{"formula": "rhombohedral LaYP₂", "sg": "R3̄m, #166", "xc": "HSE06", "density of states within about 0.2 eV of the Fermi energy [states/eV per atom]": 0.032}
{"formula": "orthorhombic MnFe₅CoNi", "sg": "Immm, #71", "case": "-1.5% biaxial strain parallel to (001)", "xc": "PBEsol", "magnetic moment per atom [μ_B/atom]": 2.01}
{"formula": "Hf3B4", "sg": "Immm", "case": "at 15 GPa", "xc": "LDA", "remark": "doubtful: the average over energy may be far from the value at the Fermi level itself, and can even change the other way", "density of states within about 0.2 eV of the Fermi energy [states/eV per atom]": 0.387}
{"formula": "rhombohedral Cu₃AuSn₆", "sg": "R3̄m, #166", "xc": "HSE06", "calculated bandgap energy [eV]": 0.00}
{"formula": "CrGe2F6", "sg": "P-1", "xc": "r2SCAN+rVV10", "maximum atom-resolved spin moment [μB]": 3.748}
{"formula": "Ge2H12B2N2", "sg": "P21/c", "xc": "r2SCAN+rVV10", "remark": "doubtful", "harmonic average of the effective mass of holes over crystal directions [m₀]": 2.151}
{"formula": "tetragonal Y₃O₄At", "sg": "P4/mmm, #123", "case": "lattice fixed to that of La₃O₄At", "xc": "LC-ωPBE", "calculated lowest direct band-gap energy E_dir [eV]": 7.822, "median photon energy hν for optical transitions [eV]": 12.93}
{"formula": "tetragonal Ti₅Fe₄Rh", "sg": "P4/mmm, #123", "xc": "PBEsol", "heat of formation [eV per atom]": -0.53}
{"formula": "rhombohedral Zn₂Sc₃AlO₈", "sg": "R3̄m, #166", "case": "lattice fixed to that of Zn₂Ga₃AlO₈", "xc": "LDA", "harmonic average of the effective mass of holes over crystal directions [m₀]": 0.915}
{"formula": "tetragonal RuPt₃", "sg": "P4/nmm, #129", "case": "under an applied pressure of 10 GPa", "xc": "HSE06", "density of states within about 0.2 eV of the Fermi energy [states/eV per atom]": 0.807}
{"formula": "monoclinic Y₃Cu₂Pd₂Ga₄", "sg": "Cm, #8", "case": "(001) biaxial strain, ε∥ = +4.5%, ε⊥ = 0", "xc": "r2SCAN", "mean NN distance [Å]": 2.716, "min. Pd–1NN distance [Å]": 2.591, "distance from Pd to its farthest first-shell neighbor [Å]": 3.228}
{"formula": "hexagonal xenon", "sg": "P6₃/mmc, #194", "xc": "PET-OMAD-S+D3(BJ) (machine-learned potential)", "ΔE vs. FCC [meV per atom]": 0.56}
{"formula": "rhombohedral Hg₄SrAs₂", "sg": "R3̄m, #166", "xc": "TM", "density of states within about 0.2 eV of the Fermi energy [states/eV per atom]": 0.315}
{"formula": "ScAgSe2", "sg": "P3m1", "case": "on the lattice of ScAgS2", "xc": "MACE-MPA-0 (machine-learned potential)", "elastic stiffness c11 [GPa]": 115.2, "elastic stiffness c12 [GPa]": 82.91, "elastic stiffness c13 [GPa]": 101.6, "elastic stiffness c33 [GPa]": 146.2, "elastic stiffness c44 [GPa]": -23.99}
{"formula": "beta-diniobium carbide", "case": "under an applied pressure of 9 GPa", "xc": "PET-OMat-S (machine-learned potential)", "volume [Å³ per atom]": 13.8}
{"formula": "AsSb2Te4", "sg": "R-3m", "xc": "rev-vdW-DF2", "density of states within about 0.2 eV of the Fermi energy [states/eV per atom]": 0.531}
{"formula": "Pb2SeBr2", "sg": "R-3m", "case": "-3.6% uniaxial strain along [1-100]", "xc": "r2SCAN+rVV10", "electron band mass [m₀]": 0.28}
{"formula": "rhombohedral Hg₂SSe", "sg": "R3m, #160", "case": "ordered R3m structure with 12% unlike-atom pairs", "xc": "PBEsol+D3", "remark": "doubtful: it includes the strain energy of another functional's geometry", "total energy with respect to the R3m configuration with 25% unlike-atom pairs [meV per atom]": -0.175}
{"formula": "TaZnAl2", "sg": "I4/mmm", "xc": "vdW-DF3-opt2", "density of states within about 0.2 eV of the Fermi energy [states/eV per atom]": 0.404, "Fermi-surface average of vF [10⁵ m/s]": 4.784, "Hill-averaged shear modulus GH [GPa]": 88.00, "Hill Young's modulus EH [GPa]": 217.0, "elastic stiffness c11 [GPa]": 210.2, "elastic stiffness c12 [GPa]": 135.8}
{"formula": "Si3Nb2C2N3", "sg": "R3m", "case": "at 16 GPa", "xc": "PBEsol", "volume [Å³ per atom]": 8.6}
{"formula": "ScNi2", "sg": "Fd-3m", "case": "at 10 GPa", "xc": "r2SCAN", "lowest zone-center optical phonon frequency (negative if imaginary) [cm-1]": 124.2}
{"formula": "orthorhombic Ti₂TaAlIr₄Pt₈", "sg": "Fmm2, #42", "xc": "PBEsol", "heat of formation [eV per atom]": -0.76}
{"formula": "tetragonal Rb₅RhTeO₂", "sg": "P4/mmm, #123", "xc": "PBEsol", "volume [Å³ per atom]": 33.0}
{"formula": "La8Pt2Se2TeS3", "sg": "C2/m", "case": "-1.5% biaxial strain in the (100) plane", "xc": "MVS", "density of states within about 0.4 eV of the Fermi energy [states/eV per atom]": 0.594}